compound, space group, system, functional, remark, result, experimental value
(101) surface of α-cristobalite SiO2 with a single-silanol density of 4.9 nm⁻², -, "F atom (in C5HCuF6O2; bonded to C; one of 6 alike) of the adsorbed product of the step O-H* + Cu(hfac)2 → O-Cu(hfac)* + Hhfac, areal coverage of 0.61 per square nanometer", HSE06 ΔSCF on r2SCAN+rVV10 geometries, "its lab check passed, but had no case like this; the product may have lower forms", "E_B(F 1s) (adsorbate-free surface E_vac = 0, calibrated to one experimental line) 694.33 eV", -
extra Rh atom in amorphous SiOₓ with x = 1.5, -, "for q = 0, averaged over cells with only the lowest-energy site of each counted", r2SCAN+rVV10 on r2SCAN geometries, not checked against measurements; the glass is a bond-switching model; the glass settled further in some cells, solution energy referenced to bulk Rh 1.38 eV; solution energy referenced to the isolated Rh atom -4.41 eV, -
the reaction Ir(EtCp)(cod)* → Ir(EtCp)* + cod* on Ir(111) precovered with 0.6 (EtCp) per nm², -, "1.61 nm² cell, cod: 1,5-cyclooctadiene", rev-vdW-DF2, "a lower path, on which other bonds change too, may exist; DFT didn't follow the whole path", d(Ir–C) at the transition state for the bond being cleaved 2.09 Å; magnitude of the imaginary frequency at the transition state in the rigid-slab approximation 131 1/cm; Bader charge on the adsorbate in the transition state (net) 0.22 e; ZPVE correction to the forward barrier height -0.10 eV, -
bare (101) surface of anatase TiO2, -, "F atom (in ClF2; bonded to Cl; F-Cl 1.64 Å) of reacted ClF3 (split into ClF2 (on O) and F (on Ti)), areal coverage of 0.86 per square nanometer", r2SCAN ΔSCF on r2SCAN+rVV10 geometries, "not checked against measurements; other products may be lower; less sure, as electrons probably drifted into a level that the hole pulls down", "ΔBE F 1s vs. gaseous ClF3 reference averaged over 3 F atoms bonded to Cl -1.06 eV; ΔBE_final(F 1s) vs. F bonded to Cl in gas-phase ClF3, averaged over 3 atoms of this kind -2.09 eV", -
water attack on cluster-modeled ZnTe (Zn(OH)(H2O)2-TeH) with Zn-Te bond rupture in aqueous solution, -, "neat H₂O, hydrolytic route, 3 added explicit H₂O", r2SCAN-D4/SMD//B3LYP-D4, "this method missed its lab check; the change with temperature is unreliable; the vibrations don't confirm a saddle; the metal has fewer neighbors than in many solids, so may react far more easily than its film; the metal may hold too few waters; ωB97M-V's barriers on metals are below measured ones", log10 of the reaction rate per bond in 1/s from the Eyring equation for pure water at 80 °C 5.3; log10 of the reaction rate per bond in 1/s from the Eyring equation for pure water at 160 °C 5.6, -
an extra Y atom in porous organosilicate glass (SiCOH) with two methyl groups to three Si, -, mean over cells' lowest sites, DD-PBE0 on r2SCAN geometries, not checked against measurements; the glass is a bond-switching model, E(2+/+) - E_VBM 4.07 eV; E(+/0) - E_VBM 7.75 eV, -
the gas-phase silylation PtCl2(CO)2 + SiHCl3 → Pt(SiCl3)Cl(CO)2 + HCl, -, -, r2SCAN-D4//ωB97X-D3(BJ), not checked against measurements; a lower saddle may exist, singlet TS enthalpy at 298 K with respect to the isolated reactants (step 1 of 2) 116.8 kJ mol⁻¹, -
stibnite Sb2S3, Pnma, "I on S's site, on the 4c site with 3 Sb neighbours at a mean 2.63 Å", DD-RSH-CAM, this method missed its lab check, highest thermodynamically stable charge state 1 e; lower limit of the stable charge states -1 e, -
amorphous Ga-Zn-O with Ga:Zn = 5:1, -, "Zn atom (bonded to 4 O and 1 H; to 4 O without the defect; 2.06 Å from the defect) at interstitial H (charge -1; as H on metal; nearest metals Ga at 1.5 Å, Zn at 2.1 Å, Ga at 2.5 Å, Ga at 2.8 Å and Ga at 2.9 Å)", r2SCAN, such values missed their lab check; a learned potential made the glass; usually not the lowest form at this charge, C_Q(⁶⁷Zn) 20.8 MHz; electric-field-gradient (EFG) asymmetry η 0.18, -
tetragonal Al3Hf, I4/mmm, "isolated 3.05 nm thick (112) slab, D0₂₂ structure, 13 atomic layers, 300 K, current along [11-1]", RPBE on rescaled r2SCAN geometries, not checked against measurements, ballistic conductance per width G/W at -0.2 eV relative to the Fermi level 15.1 G₀/nm; ballistic conductance per width G/W at -0.1 eV relative to the Fermi level 14.1 G₀/nm; ballistic conductance per width G/W at +0.1 eV relative to the Fermi level 12.8 G₀/nm; ballistic conductance per width G/W at +0.2 eV relative to the Fermi level 11.5 G₀/nm, -
the reactant complex of the gas-phase protolysis ScCp3 + N2H4 → Sc(NH2NH)Cp2 + CpH, -, singlet, r2SCAN-D4//ωB97X-D3(BJ), not checked against measurements, relative enthalpy at 298 K (vs. separated reactants) -71.5 kJ mol⁻¹, -
V_O near the a-Hf0.5Zr0.5O2/a-SiO2 interface, -, "5.4 Å into the amorphous SiO2 from interface 1, total charge 0, reaction: Si-Si + H2 → Si-H + H-Si", RPBE, one path at one site in one model; not checked against measurements, activation barrier in the forward direction 3.53 eV, -
Si2Cl6 on Si-terminated TaSi2(10-12) with 6.5 Br atoms per nm² preadsorbed, -, in-plane cell area 1.53 nm², rev-vdW-DF2, -, longest chlorine-silicon bond length in the adsorbate 2.05 Å; intra-adsorbate Si–Si bond length 2.37 Å, -
"two-layer PtSSe on PtSe2 heterostructure in the AbC BaC stacking, with Se-Pt-S sequence from the bottom in the top layer", -, "site order bottom to top, uppercase = anion, coherently strained layers", r2SCAN+rVV10, not checked against measurements, VBM relative to the vacuum level above (at 0.24 of the way from Γ to K) -6.284 eV; contribution of layer 1 from the bottom to the valence band maximum 54 %; contribution of layer 2 from the bottom to the valence band maximum 46 %; E_CBM − E_vac(top) at 0.50 of the way from Γ to M -5.237 eV; CBM weight on layer 1 from the bottom 59 %; CBM weight on layer 2 from the bottom 41 %, -
ZB AsGa, -, "Fe_Ga, most stable configuration of each charge state", r2SCAN, -, "E(0/-) - E_VBM 0.49 eV; pressure coefficient of the (0/-1) transition level relative to the valence band maximum -2 meV/GPa; d(E_C − E_T)/dp, 0/-1 level 113 meV/GPa", "AsGa (F-43m): defect level above the valence band 0.52 eV (for Fe, acceptor, 0/-, Ga site)"
CH2OH on Mo(321) with 1.2 preadsorbed C6H6 per nm², -, in-plane cell area 1.67 nm², RPBE//rev-vdW-DF2, the same calculation in rev-vdW-DF2 missed its lab check on clean surfaces, "formation energy E_f with respect to gaseous CH4, H2O and H2 1.11 eV", -
hydroxylated monoclinic ZrO2(-111) surface (4.5 bridging OH/nm²), -, "Cl atom (in HCl; bonded to H, and to Zr of the surface; accepting an H bond from O, donating an H bond to O) of reacted SOCl2 (split into OS (on O and Zr), HCl (with H from the slab, on Zr) and Cl (on Zr)), areal coverage of 0.75 per square nanometer", HSE06 ΔSCF on r2SCAN+rVV10 geometries, "its lab check passed, but had no case like this; other products may be lower", "E_B(Cl 2p3/2) (adsorbate-free surface E_vac = 0, calibrated to one experimental line) 204.95 eV", -
a-In–Ga–Zn–O with cation ratio In:Ga:Zn = 2:1:3, -, "O atom (neighbours Ga at 1.88 Å (which has 4 O), In at 2.18 Å (5 O), In at 2.25 Å (4 O), In at 2.34 Å (5 O); 2.6 Å from the defect) at an O vacancy (charge 0; the missing O was bonded to 3 In; nearest metals In at 1.9 Å, In at 2.0 Å, In at 2.6 Å, Ga at 2.7 Å and Ga at 3.2 Å)", r2SCAN, not checked against measurements; a learned potential made the glass; with the core hole its sign may differ, "O 1s binding energy shift without final-state effects, relative to the O average in the defect-free film 0.19 eV; change in the atom's initial-state O 1s binding energy on introducing the defect 0.23 eV", -
amorphous Ga-Zn oxide (Ga:Zn = 1:2), -, "O atom (bonded to 1 Ga and 2 Zn; 3.61 Å from the defect) at an O vacancy holding two H (charge +2; as one H on metal and a hydroxyl; the missing O was bonded to 4 Zn; nearest metals Zn at 1.8 Å, Zn at 1.9 Å, Zn at 2.1 Å, Zn at 2.4 Å and Zn at 3.4 Å)", LAK on r2SCAN geometries, such values missed their lab check; a learned potential made the glass, ¹⁷O C_Q 4.28 MHz, -
"m-HfO2(-111) carrying 2.3 terminal OH/nm², 2.3 bridging OH/nm² and 2.3 H2O/nm²", -, "reaction O-H* + Ti(OiPr)4 → O-Ti(OiPr)3* + iPrOH (first ligand exchange), A = 1.31 nm² per surface cell", ωB97M-V//r2SCAN+rVV10, r2SCAN+rVV10 missed its lab check on barriers; a higher saddle may lie on the way, "activation energy from the adsorbed state 0.76 eV; E_TS relative to separated reactants -1.67 eV; energy barrier of the reverse surface reaction, from adsorbed products 0.36 eV", -
amorphous In-Ga-O with In:Ga = 1:5, -, "Ga atom (bonded to 5 O; 3.86 Å from the defect) at an O vacancy (charge 0; the missing O was bonded to 1 In and 2 Ga; nearest metals Ga at 1.4 Å, In at 2.0 Å, Ga at 2.7 Å, Ga at 2.9 Å and Ga at 3.3 Å)", r2SCAN, not checked against measurements; a learned potential made the glass; with the core hole its sign may differ, "Ga 1s binding energy shift without final-state effects, relative to the Ga average in the defect-free film 0.07 eV; change in the atom's initial-state Ga 1s binding energy on introducing the defect 0.10 eV", -
Ag at the Cu(111)/Mo(110) coincidence interface, -, "area per solute 1.11 nm², surface cell ratio 10:8, relative rotation 5.3°, residual Mo strain 0.3% / -1.7%", r2SCAN, "this method missed its lab check; an idealized interface, with no sites tried inside the Mo; the conductor would break within itself first", "Rice-Wang ΔW_sep per solute, solute retained on the cleaved Cu surface (< 0 embrittling) -0.52 eV; ΔW_sep (solute on the Cu fracture surface) -0.08 J/m²", -
nitrogen substituting for oxygen in amorphous gallium zinc oxide with Ga:Zn = 1:1, -, "average of 3 sites where the defect anion has 2 Ga and 2 Zn neighbors, Fermi level at the CBM, relative to ½N2 and ½O2", HSE06, "a learned potential made the glass; not checked against measurements, and a related check on crystals missed; a single hole may be bound too weakly", formation energy in charge state 0 4.74 eV, -
Hf0.5Zr0.5O2 in the tetragonal P42/nmc structure with La replacing 6.25% of the cations and H replacing 3.12% of the anions, -, "no applied stress, one SQS realization with cell contents Hf15Zr15La2O62H2", PBEsol, the same calculation in r2SCAN+rVV10 missed its lab check; linear only in small fields, "direction-averaged clamped-strain static permittivity 63.9; smallest principal value of ε_r^S (static) 22.0; median principal value of the static relative permittivity tensor, constant strain 68.4; largest principal static ε_r at constant strain 101.3", -